Simulation summary

- Al (Fm-3m, no. 225), decohesion at a (111) layer of cobalt atoms substituting for aluminum, Co coverage 3.63 atoms nm⁻² or 1 per 4 primitive 1×1 cells, no net cell charge, cleavage through a 2.30 Å interlayer gap: RPBE on rescaled r2SCAN geometries (remark: not checked against measurements; may be of another magnetic state) relaxed work of separation W_sep (both surfaces combined) 1.678 J/m^2
- Cu (Fm-3m, no. 225), decohesion at a (111) layer of indium atoms substituting for copper, In coverage 4.52 atoms nm⁻² or 1 per 4 primitive 1×1 cells, no net cell charge, cleavage through a 2.06 Å interlayer gap: PBEsol on rescaled r2SCAN geometries (remark: not checked against measurements) relaxed work of separation W_sep (both surfaces combined) 2.36 J/m^2